First-principles data

Stillinger-Weber (force field) gives Hg3SSe2 (space group P3m1) (-2.4% uniaxial strain along [11-20], other dimensions held) a wavenumber of the lowest-lying optical phonon at the Brillouin zone centre (negative if imaginary) of 22.73 1/cm.
PBEsol gives SnWNbP (space group Imm2) a wavenumber of the lowest-lying optical phonon at the Brillouin zone centre (negative if imaginary) of 124.3 1/cm, an e-ph coupling constant of 0.179 and an electron MFP at 300 K of 13.31 nm.
PBEsol predicts that PtMgLiAs (space group F$\bar{4}$3m) (at the lattice parameters of LiMgPtSb) has a wavenumber of the lowest-lying optical phonon at the Brillouin zone centre (negative if imaginary) of -50.74 1/cm.
PBEsol gives MoMgSrBaO$_6$ (space group F$\bar{4}$3m) a wavenumber of the lowest-lying optical phonon at the Brillouin zone centre (negative if imaginary) of -66.77 1/cm, a one-third of the trace of the high-frequency dielectric tensor of 4.929, a direction-averaged n(0) of 2.220 and a birefringence Δn (n$_e$ − n$_o$) of 0.000.